Computed values

formula	space group	method	remark	result
Pb3GeSe4	#160	r²SCAN+rVV10 shifted to the HSE06 gap	-	calculated absorption onset energy minus bandgap 0.50 eV; direct absorption edge (α = 10 μm⁻¹) 1.72 eV; absorption coefficient at 589 nm from direct transitions 20 per μm; maximum theoretical PV efficiency for a 0.5-micrometer-thick absorber (direct absorption only) 17.2 %
Sr2Cu2SeSF2	#99	r²SCAN shifted to the HSE06 gap	-	calculated absorption onset energy minus bandgap 0.05 eV; direct absorption edge (α = 10 μm⁻¹) 3.70 eV; absorption coefficient at 589 nm from direct transitions 0.00 per μm; maximum theoretical PV efficiency for a 0.5-micrometer-thick absorber (direct absorption only) 8.1 %
Ag2TeO5	#9	r²SCAN shifted to the HSE06 gap	-	calculated absorption onset energy minus bandgap 0.01 eV; direct absorption edge (α = 10 μm⁻¹) 1.47 eV; absorption coefficient at 589 nm from direct transitions 22 per μm; maximum theoretical PV efficiency for a 0.5-micrometer-thick absorber (direct absorption only) 32.5 %
NpSe4Cl6	#2	r²SCAN+rVV10 shifted to the HSE06 gap	-	calculated absorption onset energy minus bandgap 0.05 eV; direct absorption edge (α = 10 μm⁻¹) 2.05 eV; absorption coefficient at 589 nm from direct transitions 9.3 per μm; maximum theoretical PV efficiency for a 0.5-micrometer-thick absorber (direct absorption only) 13.9 %
CaAgP	#129	r²SCAN shifted to the HSE06 gap	-	calculated absorption onset energy minus bandgap 0.09 eV; direct absorption edge (α = 10 μm⁻¹) 2.31 eV; absorption coefficient at 589 nm from direct transitions 7.7 per μm; maximum theoretical PV efficiency for a 0.5-micrometer-thick absorber (direct absorption only) 25.5 %
Sm5Nb2O12	#12	r²SCAN shifted to the HSE06 gap	4f levels left out	calculated absorption onset energy minus bandgap 0.01 eV; direct absorption edge (α = 10 μm⁻¹) 1.81 eV; absorption coefficient at 589 nm from direct transitions 0.50 per μm; maximum theoretical PV efficiency for a 0.5-micrometer-thick absorber (direct absorption only) 12.2 %
CaLa2RhO6	P21/c	r²SCAN shifted to the HSE06 gap	-	calculated absorption onset energy minus bandgap 0.09 eV; direct absorption edge (α = 10 μm⁻¹) 1.87 eV; absorption coefficient at 589 nm from direct transitions 32 per μm; maximum theoretical PV efficiency for a 0.5-micrometer-thick absorber (direct absorption only) 17.7 %
LaRhF7	#14	r²SCAN shifted to the HSE06 gap	-	calculated absorption onset energy minus bandgap 0.00 eV; direct absorption edge (α = 10 μm⁻¹) 2.43 eV; absorption coefficient at 589 nm from direct transitions 0.00 per μm; maximum theoretical PV efficiency for a 0.5-micrometer-thick absorber (direct absorption only) 7.6 %
Bi4GeSe7	#164	r²SCAN+rVV10 shifted to the HSE06 gap	-	calculated absorption onset energy minus bandgap 0.42 eV; direct absorption edge (α = 10 μm⁻¹) 1.72 eV; absorption coefficient at 589 nm from direct transitions 32 per μm; maximum theoretical PV efficiency for a 0.5-micrometer-thick absorber (direct absorption only) 20.9 %
Ba2PbAmO6	#2	r²SCAN shifted to the HSE06 gap	-	calculated absorption onset energy minus bandgap 0.27 eV; direct absorption edge (α = 10 μm⁻¹) 2.24 eV; absorption coefficient at 589 nm from direct transitions 0.00 per μm; maximum theoretical PV efficiency for a 0.5-micrometer-thick absorber (direct absorption only) 15.3 %
K2CePuO4	#10	r²SCAN+U shifted to the HSE06 gap	-	calculated absorption onset energy minus bandgap 0.01 eV; direct absorption edge (α = 10 μm⁻¹) 2.85 eV; absorption coefficient at 589 nm from direct transitions 0.00 per μm; maximum theoretical PV efficiency for a 0.5-micrometer-thick absorber (direct absorption only) 14.4 %
Mg2PuOsO8	#65	r²SCAN shifted to the HSE06 gap	-	calculated absorption onset energy minus bandgap 0.34 eV; direct absorption edge (α = 10 μm⁻¹) 2.09 eV; absorption coefficient at 589 nm from direct transitions 11 per μm; maximum theoretical PV efficiency for a 0.5-micrometer-thick absorber (direct absorption only) 23.2 %
TlCoMnCl6	P1	r²SCAN+U+rVV10 shifted to the HSE06 gap	-	calculated absorption onset energy minus bandgap 0.13 eV; direct absorption edge (α = 10 μm⁻¹) 1.38 eV; absorption coefficient at 589 nm from direct transitions 7.8 per μm; maximum theoretical PV efficiency for a 0.5-micrometer-thick absorber (direct absorption only) 28.3 %
Cu2MnGeS4	Pmn21	r²SCAN shifted to the HSE06 gap	-	calculated absorption onset energy minus bandgap 0.07 eV; direct absorption edge (α = 10 μm⁻¹) 2.80 eV; absorption coefficient at 589 nm from direct transitions 0.68 per μm; maximum theoretical PV efficiency for a 0.5-micrometer-thick absorber (direct absorption only) 19.7 %
C16H10O2S	P-1	r²SCAN+rVV10 shifted to the HSE06 gap	-	calculated absorption onset energy minus bandgap 0.09 eV; direct absorption edge (α = 10 μm⁻¹) 2.52 eV; absorption coefficient at 589 nm from direct transitions 0.00 per μm; maximum theoretical PV efficiency for a 0.5-micrometer-thick absorber (direct absorption only) 11.2 %
V3MoO6	#146	r²SCAN+U shifted to the HSE06 gap	-	calculated absorption onset energy minus bandgap 0.21 eV; direct absorption edge (α = 10 μm⁻¹) 2.46 eV; absorption coefficient at 589 nm from direct transitions 0.90 per μm; maximum theoretical PV efficiency for a 0.5-micrometer-thick absorber (direct absorption only) 17.9 %
Bi3CuS5	C2/m	r²SCAN shifted to the HSE06 gap	-	calculated absorption onset energy minus bandgap 0.10 eV; direct absorption edge (α = 10 μm⁻¹) 1.93 eV; absorption coefficient at 589 nm from direct transitions 14 per μm; maximum theoretical PV efficiency for a 0.5-micrometer-thick absorber (direct absorption only) 20.6 %
Li2UGeTe4	#10	r²SCAN+rVV10 shifted to the HSE06 gap	-	calculated absorption onset energy minus bandgap 0.39 eV; direct absorption edge (α = 10 μm⁻¹) 1.88 eV; absorption coefficient at 589 nm from direct transitions 12 per μm; maximum theoretical PV efficiency for a 0.5-micrometer-thick absorber (direct absorption only) 21.9 %
Na2GeTeS4	#82	r²SCAN shifted to the HSE06 gap	-	calculated absorption onset energy minus bandgap 0.06 eV; direct absorption edge (α = 10 μm⁻¹) 2.84 eV; absorption coefficient at 589 nm from direct transitions 0.00 per μm; maximum theoretical PV efficiency for a 0.5-micrometer-thick absorber (direct absorption only) 8.1 %
AmSi2O2N2	#1	r²SCAN shifted to the HSE06 gap	-	calculated absorption onset energy minus bandgap 0.05 eV; direct absorption edge (α = 10 μm⁻¹) 2.24 eV; maximum theoretical PV efficiency for a 0.5-micrometer-thick absorber (direct absorption only) 29.0 %
K2CaMgBi2	#115	r²SCAN shifted to the HSE06 gap + spin-orbit coupling	-	calculated absorption onset energy minus bandgap 0.18 eV; direct absorption edge (α = 10 μm⁻¹) 1.93 eV; absorption coefficient at 589 nm from direct transitions 16 per μm; maximum theoretical PV efficiency for a 0.5-micrometer-thick absorber (direct absorption only) 22.1 %
Sr2MnCrN4	#59	r²SCAN shifted to the HSE06 gap	-	calculated absorption onset energy minus bandgap 0.14 eV; direct absorption edge (α = 10 μm⁻¹) 1.95 eV; absorption coefficient at 589 nm from direct transitions 16 per μm; maximum theoretical PV efficiency for a 0.5-micrometer-thick absorber (direct absorption only) 26.1 %
Li3Mn2TaS6	#12	r²SCAN shifted to the HSE06 gap	-	calculated absorption onset energy minus bandgap 0.24 eV; direct absorption edge (α = 10 μm⁻¹) 1.77 eV; absorption coefficient at 589 nm from direct transitions 27 per μm; maximum theoretical PV efficiency for a 0.5-micrometer-thick absorber (direct absorption only) 28.1 %
NaTl2VBr6	#148	r²SCAN+U+rVV10 shifted to the HSE06 gap	-	calculated absorption onset energy minus bandgap 0.25 eV; direct absorption edge (α = 10 μm⁻¹) 4.35 eV; absorption coefficient at 589 nm from direct transitions 0.00 per μm; maximum theoretical PV efficiency for a 0.5-micrometer-thick absorber (direct absorption only) 9.3 %